Computed values

| Crystal | Space group | Case | Method | Remark | Result | experimental value |
|---|---|---|---|---|---|---|
| theta-aluminum oxide | - | (100) slab, film thickness 11.6 Å | PBE+D3(BJ) | doubtful: it includes the strain energy of another functional's geometry | surface formation energy 1.0 J m⁻² | Al2O3 (phase not stated): mean surface energy = 0.905 J/m² (face) |
| Ag2In3 | P-3m1 | (10-10) slab, film thickness 4.1 Å | vdW-DF-cx | - | work function φ 3.8 eV | - |
| Al5P3As2 | R3m | - | PBE0@PBE | - | theoretical width of the largest electronic gap close to EF 2.609 eV; theoretical HOMO-LUMO gap 2.609 eV | - |
| Ga4As3P | P-43m | - | PBE | - | volumetric mass density 4.830 g/cm^3; average nearest-neighbour interatomic distance 2.438 Å; lattice parameter a 5.686 Å; average distance d_avg from P to the 4 nearest atoms 2.415 Å; average distance d_avg from As to the 4 nearest atoms 2.478 Å | - |
| layered hexagonal aluminum nitride | - | (0001) slab, film thickness 10.5 Å | PBE | - | ionisation energy 5.3 eV | AlN (P63mc): ionisation energy = 9.5 eV (air-exposed epitaxial film, unchanged after sputter and anneal, synchrotron ARUPS) |
| YScTa2O8 | P2 | neutral O vacancy (V_{O}) (next to 2 Ta and 1 Y), 24 atoms per supercell, pure elements as reference | LDA | doubtful: it includes the strain energy of another functional's geometry | defect formation enthalpy ΔHf 6.7 eV | - |
| r-boron nitride | R3m | 2D sheet, thickness of 4 layers | rev-vdW-DF2 | doubtful | ionisation energy 5.6 eV | - |
| Ti2SiGe | C2/m | - | r2SCAN+rVV10 | - | DOS within ~0.4 eV of EF 0.569 states/eV per atom | - |